Computed values

| Formula | System | Method | Remark | BDE at 0 K [eV] |
|---|---|---|---|---|
| gas-phase dissociation SiH3(dmp) → SiH2(dmp) + H | dmp: 3-dimethylaminopropyl | r2SCAN-D4//ωB97X-D3(BJ) | not checked against measurements | 3.61 |
| gas-phase dissociation SiCl4(PMe3) → SiCl3(PMe3) + Cl | - | PBE0-D3(BJ)//ωB97X-D3(BJ) | not checked against measurements | 4.08 |
| Rh(O₂CH)₂ → Rh(O₂CH) + O₂CH (gas phase) | - | B2GP-PLYP-D3(BJ)//ωB97X-D3(BJ) | not checked against measurements | 4.02 |
| gas-phase dissociation InCl3(thf) → InCl3 + THF | thf: tetrahydrofuran | PBE0-D3(BJ)//ωB97X-D3(BJ) | not checked against measurements | 1.11 |
| gas-phase SiF₃Cl fragmenting into SiF₂Cl and atomic fluorine | - | r2SCAN-D4//ωB97X-D3(BJ) | not checked against measurements | 6.72 |
| gas-phase dissociation ScCl2(NHMe) → ScCl2 + NHMe | - | PBE0-D3(BJ)//ωB97X-D3(BJ) | not checked against measurements | 4.09 |
| gas-phase PtCl₂(CO)₂ fragmenting into PtCl(CO)₂ and atomic chlorine | - | r2SCAN-D4//ωB97X-D3(BJ) | not checked against measurements | 3.37 |
| the gas-phase dissociation IrOBr3 → IrOBr2 + Br | - | ωB97M-V//ωB97X-D3(BJ) | not checked against measurements | 1.58 |
| AgCl(N₂) → AgCl + N₂ (gas phase) | - | ωB97M-V//ωB97X-D3(BJ) | not checked against measurements | 0.45 |
| the gas-phase dissociation CF2BrCF2Br → CF2BrCF2 + Br | parent molecule: 1,2-dibromotetrafluoroethane | PBE0-D3(BJ)//ωB97X-D3(BJ) | not checked against measurements | 2.75 |
| gas-phase PF₂Cl fragmenting into PF₂ and atomic chlorine | - | ωB97M-V//ωB97X-D3(BJ) | not checked against measurements | 3.75 |
| gas-phase dissociation GaH2(NMe2) → GaH2 + NMe2 | - | ωB97M-V//ωB97X-D3(BJ) | not checked against measurements | 3.40 |
| gas-phase ReO₂Cl₃ fragmenting into ReOCl₃ and atomic oxygen | - | B2GP-PLYP-D3(BJ)//ωB97X-D3(BJ) | not checked against measurements | 4.91 |
| gas-phase dissociation Cu(nacnac)(PH3) → Cu(nacnac) + PH3 | nacnac: N,N'-dimethyl-2,4-pentanediiminato | B2GP-PLYP-D3(BJ)//ωB97X-D3(BJ) | not checked against measurements | 1.22 |
| gas-phase dissociation CuCl(SMe2) → Cu(SMe2) + Cl | - | ωB97M-V//ωB97X-D3(BJ) | not checked against measurements | 5.00 |
| gas-phase dissociation Si(NMe2)3(OH) → Si(NMe2)2(OH) + NMe2 | - | ωB97M-V//ωB97X-D3(BJ) | not checked against measurements | 4.35 |